aqueous cleavage of the Hf-O bond of Hf(OH)3-OTi(OH)3 (a cluster model of doped or mixed HfO2) by F⁻, with 3 extra explicit water molecules and 1 M etchant, route where the new group first attaches to the metal by PBE0-D3(BJ)/SMD//B3LYP-D4 (remark: this method missed its lab check; the metal has fewer neighbors than in many solids, so may react far more easily than its film; the metal may hold too few waters; ωB97M-V's barriers on metals are below measured ones; forms with a further bridge, which can be much lower, were left out) -> Gibbs energy barrier at 25 °C (largest rise from the reactants or any minimum reached first) 55.1 kJ/mol, log10 of the Eyring rate per bond in s⁻¹ (25 °C, 1 mol/L of etchant) 3.1
aqueous cleavage of the B-N bond of B(NH2)(OH)-NHB(NH2)2 (a cluster model of boron nitride) by F⁻, plus 3 explicit H2O, etchant conc. 1 M, proceeding associatively by DLPNO-CCSD(T)/CBS//B3LYP-D4 plus ωB97M-V/SMD solvation (remark: this method missed its lab check) -> Gibbs energy barrier at 25 °C (largest rise from the reactants or any minimum reached first) 100.6 kJ/mol, log10 of the Eyring rate per bond in s⁻¹ (25 °C, 1 mol/L of etchant) -4.8
reaction in which H$_{2}$SO$_{5}$ oxidizes the Si-Si bond of the silicon model cluster SiH$_{2}$(SiH$_{3}$)-SiH$_{3}$ in water, 3 more explicit waters, c(etchant) = 1 mol/L, etchant preassembled, oxidation in one step by ωB97M-V/C-PCM//B3LYP-D4 (remark: this method missed its lab check) -> Gibbs energy barrier at 25 °C (largest rise from the reactants or any minimum reached first) 145.1 kJ/mol, log10 of the Eyring rate per bond in s⁻¹ (25 °C, 1 mol/L of preassociated etchant) -12.6
aqueous-phase oxidation of SiH$_{2}$(GeH$_{3}$)-GeH$_{3}$ (a model cluster for SiGe) with H$_{2}$O$_{2}$ at the Si-Ge bond, explicit solvation by 3 extra waters, 1 molar etchant, oxidation in more than one elementary step by r2SCAN-D4/SMD//B3LYP-D4 (remark: this method missed its lab check; ωB97M-V's barriers for Ge and SiGe are far above those from measured etch rates) -> Gibbs energy barrier at 25 °C (largest rise from the reactants or any minimum reached first) 90.6 kJ/mol, log10 of the Eyring rate per bond in s⁻¹ (25 °C, 1 mol/L of etchant) -3.1
the aqueous cleavage of the Si-N bond of Si(NH2)3-N(CH3)2 (a cluster model of SiCN) by HF with H3O⁺, 3 further explicit waters, etchant at 1 mol/L, its parts already together, associative path by ωB97M-V/SMD//B3LYP-D4 (remark: this method missed its lab check; probably overstates the barrier, as another protonated group would leave first; ωB97M-V's Si-N barriers are far below those from measured etch rates) -> Gibbs energy barrier at 25 °C (largest rise from the reactants or any minimum reached first) 45.2 kJ/mol, log10 of the Eyring rate per bond in s⁻¹ (25 °C, 1 mol/L of preassociated etchant) 4.9
the aqueous cleavage of the Si-N bond of Si(NH2)2(OH)-N(SiH3)2 (a cluster model of silicon nitride) by F⁻, 3 further explicit waters, etchant at 1 mol/L, associative path by ωB97M-V/C-PCM//B3LYP-D4 (remark: this method missed its lab check; ωB97M-V's Si-N barriers are far below those from measured etch rates) -> Gibbs energy barrier at 25 °C (largest rise from the reactants or any minimum reached first) 83.0 kJ/mol, log10 of the Eyring rate per bond in s⁻¹ (25 °C, 1 mol/L of etchant) -1.7
aqueous cleavage of the Si-O bond of Si(OH)3-OCH3 (a cluster model of deposited SiO2) by water, 3 additional explicit water molecules, pure water, associative mechanism by ωB97M-V/SMD//B3LYP-D4 (remark: this method missed its lab check) -> Gibbs energy barrier at 25 °C (largest rise from the reactants or any minimum reached first) 88.8 kJ/mol, log10 of the Eyring rate per bond in s⁻¹ (25 °C, in pure water) -2.8
H$_{3}$O⁺-assisted cleavage of the Ti–O bond by HF in water for the Ti(OH)$_{2}$F-OTi(OH)$_{3}$ cluster model of TiO$_{2}$, 3 additional explicit water molecules, 1 M preassociated etchant, incoming ligand binds to the metal first by PBE0-D3(BJ)/SMD//B3LYP-D4 (remark: this method missed its lab check; the metal has fewer neighbors than in many solids, so may react far more easily than its film; the metal may hold too few waters; ωB97M-V's barriers on metals are below measured ones; forms with a further bridge, which can be much lower, were left out) -> Gibbs energy barrier at 25 °C (largest rise from the reactants or any minimum reached first) 55.6 kJ/mol, log10 of the Eyring rate per bond in s⁻¹ (25 °C, 1 mol/L of preassociated etchant) 3.0
HF-assisted oxidation by H$_{2}$O$_{2}$ in water of the Ge-Si bond in a Ge(SiH$_{3}$)(OH)$_{2}$-SiH$_{3}$ cluster representing SiGe, 3 more explicit waters, c(etchant) = 1 mol/L, etchant preassembled, oxidation in multiple steps by r2SCAN-D4/SMD//B3LYP-D4 (remark: this method missed its lab check; ωB97M-V's barriers for Ge and SiGe are far above those from measured etch rates) -> Gibbs energy barrier at 25 °C (largest rise from the reactants or any minimum reached first) 51.0 kJ/mol, log10 of the Eyring rate per bond in s⁻¹ (25 °C, 1 mol/L of preassociated etchant) 3.9
splitting of the silicon–hydrogen bond of Si(GeH$_{3}$)$_{3}$–H (a cluster mimicking SiGe) by the OH⁻ anion in water, plus 3 explicit H2O, etchant conc. 1 M, proceeding associatively by LC-ωPBE-D3(BJ)/SMD//B3LYP-D4 (remark: this method missed its lab check) -> Gibbs energy barrier at 25 °C (largest rise from the reactants or any minimum reached first) 87.1 kJ/mol, log10 of the Eyring rate per bond in s⁻¹ (25 °C, 1 mol/L of etchant) -2.5
Si-O acid hydrolysis of SiF$_{3}$-OH by H$_{3}$O⁺(aq), plus 3 explicit H2O, etchant conc. 1 M, proceeding associatively by ωB97M-V/SMD//B3LYP-D4 (remark: this method missed its lab check; probably too high, as the hydronium must stay beside the bond) -> Gibbs energy barrier at 25 °C (largest rise from the reactants or any minimum reached first) 70.3 kJ/mol, log10 of the Eyring rate per bond in s⁻¹ (25 °C, 1 mol/L of etchant) 0.5, log10 of the second-order Eyring rate constant per bond in L mol⁻¹ s⁻¹ (25 °C, dilute limit) 0.5
Si–N bond-breaking step in wet etching of silicon nitride by aqueous HF in the presence of H$_{3}$O⁺ (Si(OH)-NH at one corner of a Si$_{4}$(NH)$_{6}$ cage cluster, H at the others), associative mechanism, not the lowest pathway located, 3 additional explicit waters, preformed etchant complex at 1 mol/L by r2SCAN-D4/SMD//B3LYP-D4 (remark: this method missed its lab check; ωB97M-V's Si-N barriers are far below those from measured etch rates) -> Gibbs energy barrier at 25 °C (largest rise from the reactants or any minimum reached first) 19.9 kJ/mol
reaction of water with GeH(GeH$_{3}$)$_{2}$-H (a cluster model for germanium) that breaks the Ge-H bond in aqueous solution, no further explicit waters, etchant at 1 mol/L, direct path with no adduct by ωB97M-V/SMD//B3LYP-D4 (remark: this method missed its lab check; ωB97M-V's barriers for Ge and SiGe are far above those from measured etch rates) -> Gibbs energy barrier at 25 °C (largest rise from the reactants or any minimum reached first) 212.4 kJ/mol, log10 of the Eyring rate per bond in s⁻¹ (25 °C, in pure water) -24.4
Si-Br cleavage reaction between the HF$_{2}$⁻ anion and halogen-etched silicon in aqueous media (cluster model: Si(SiH$_{3}$)$_{3}$-Br), plus 3 explicit H2O, etchant conc. 1 M, proceeding associatively by LC-ωPBE-D3(BJ)/SMD//B3LYP-D4 (remark: this method missed its lab check; rough, as its top isn't a saddle) -> Gibbs energy barrier at 25 °C (largest rise from the reactants or any minimum reached first) 50.4 kJ/mol, log10 of the Eyring rate per bond in s⁻¹ (25 °C, 1 mol/L of etchant) 4.0
Si cluster model Si(OH)$_{3}$-SiH$_{3}$ undergoing Si-Si oxidation by aqueous peroxyacetic acid, explicit solvation by 3 extra waters, 1 molar etchant, oxidation in more than one elementary step by r2SCAN-D4/SMD//B3LYP-D4 (remark: this method missed its lab check) -> Gibbs energy barrier at 25 °C (largest rise from the reactants or any minimum reached first) 75.1 kJ/mol, log10 of the Eyring rate per bond in s⁻¹ (25 °C, 1 mol/L of etchant) -0.4
aqueous cleavage of the In-O bond of In(OH)2(H2O)-OZn(OH)(H2O)2 (a cluster model of an oxide of In, Ga, Zn or Sn, such as IGZO or ITO) by oxalic acid, explicit solvation by 3 extra H2O, etchant conc. 1 M, alternate mechanism to the lowest found, via initial addition of the new ligand to the metal by ωB97M-V/C-PCM//B3LYP-D4 (remark: this method missed its lab check; the metal has fewer neighbors than in many solids, so may react far more easily than its film; the metal may hold too few waters; ωB97M-V's barriers on metals are below measured ones; forms with a further bridge, which can be much lower, were left out) -> Gibbs energy barrier at 25 °C (largest rise from the reactants or any minimum reached first) 50.4 kJ/mol
reaction of water with GeH(GeH$_{3}$)F-H (a cluster model for germanium) that breaks the Ge-H bond in aqueous solution, 3 additional explicit water molecules, pure water, associative mechanism by r2SCAN-D4/SMD//B3LYP-D4 (remark: this method missed its lab check; ωB97M-V's barriers for Ge and SiGe are far above those from measured etch rates) -> Gibbs energy barrier at 25 °C (largest rise from the reactants or any minimum reached first) 114.7 kJ/mol, log10 of the Eyring rate per bond in s⁻¹ (25 °C, in pure water) -7.3
the aqueous cleavage of the Si-O bond of Si(OSiH3)2(OH)-OSiH3 (a cluster model of SiO2) by HF2⁻, 3 further explicit waters, etchant at 1 mol/L, associative path by PBE0-D3(BJ)/SMD//B3LYP-D4 (remark: this method missed its lab check) -> Gibbs energy barrier at 25 °C (largest rise from the reactants or any minimum reached first) 53.0 kJ/mol, log10 of the Eyring rate per bond in s⁻¹ (25 °C, 1 mol/L of etchant) 3.5
aqueous cleavage of the Sn-O bond of Sn(OH)3-OZn(OH)(H2O)2 (a cluster model of an oxide of In, Ga, Zn or Sn, such as IGZO or ITO) by HF with H3O⁺, 3 additional explicit water molecules, 1 M preassociated etchant, incoming ligand binds to the metal first by LC-ωPBE-D3(BJ)/SMD//B3LYP-D4 (remark: this method missed its lab check; the metal has fewer neighbors than in many solids, so may react far more easily than its film; the metal may hold too few waters; ωB97M-V's barriers on metals are below measured ones; forms with a further bridge, which can be much lower, were left out) -> Gibbs energy barrier at 25 °C (largest rise from the reactants or any minimum reached first) 36.8 kJ/mol, log10 of the Eyring rate per bond in s⁻¹ (25 °C, 1 mol/L of preassociated etchant) 6.3
HBr attack on an In(OH)$_{2}$(H$_{2}$O)-SbH$_{2}$ cluster representing InSb with In–Sb bond rupture in aqueous medium, microsolvated by 3 additional H2O, c(preassociated etchant) = 1 mol/L, direct path without an adduct by LC-ωPBE-D3(BJ)/SMD//B3LYP-D4 (remark: this method missed its lab check; a lower path may exist; the metal has fewer neighbors than in many solids, so may react far more easily than its film; the metal may hold too few waters; ωB97M-V's barriers on metals are below measured ones) -> Gibbs energy barrier at 25 °C (largest rise from the reactants or any minimum reached first, even off the path) 134.3 kJ/mol, log10 of the Eyring rate per bond in s⁻¹ (25 °C, 1 mol/L of preassociated etchant) -10.7
aqueous cleavage of the B-O bond of [B(OH)3-OH]⁻ by H2O2 (keeping its O-O bond), with 3 extra water molecules treated explicitly, 1 mol L⁻¹ etchant, via a dissociative pathway by LC-ωPBE-D3(BJ)/SMD//B3LYP-D4 (remark: this method missed its lab check) -> Gibbs energy barrier at 25 °C (largest rise from the reactants or any minimum reached first) 57.0 kJ/mol, log10 of the Eyring rate per bond in s⁻¹ (25 °C, 1 mol/L of etchant) 2.8
aqueous-phase hydrolysis of the Si–O linkage in Si(CH$_{3}$)(OH)$_{2}$-OSiH$_{3}$, a cluster mimicking a low-dielectric-constant organosilicate, with the assistance of H$_{3}$PO$_{4}$, 3 extra explicit H2O, [etchant] = 1 M, direct, adduct-free alternative to the lowest pathway found by r2SCAN-D4/SMD//B3LYP-D4 (remark: this method missed its lab check) -> Gibbs energy barrier at 25 °C (largest rise from the reactants or any minimum reached first) 96.7 kJ/mol
OH⁻-mediated Sn–O bond scission in the SnO$_{2}$ model cluster Sn(OH)$_{3}$-OSn(OH)$_{3}$ in water, hydrolytic pathway, 1 M etchant, 6 added explicit waters by LC-ωPBE-D3(BJ)/SMD//B3LYP-D4 (remark: this method missed its lab check; rough, as its top isn't a saddle; the metal has fewer neighbors than in many solids, so may react far more easily than its film; the metal may hold too few waters; ωB97M-V's barriers on metals are below measured ones; forms with a further bridge, which can be much lower, were left out) -> Gibbs energy barrier at 25 °C (largest rise from the reactants or any minimum reached first) 32.7 kJ/mol, log10 of the Eyring rate per bond in s⁻¹ (25 °C, 1 mol/L of etchant) 7.1
aqueous oxidation of the Si-Si bond of SiH(OSiH3)2-SiH3 (a cluster model of silicon's native oxide) by peracetic acid, explicit solvation by 3 extra waters, 1 molar etchant, oxidation in more than one elementary step by r2SCAN-D4/SMD//B3LYP-D4 (remark: this method missed its lab check) -> Gibbs energy barrier at 25 °C (largest rise from the reactants or any minimum reached first) 52.7 kJ/mol, log10 of the Eyring rate per bond in s⁻¹ (25 °C, 1 mol/L of etchant) 3.6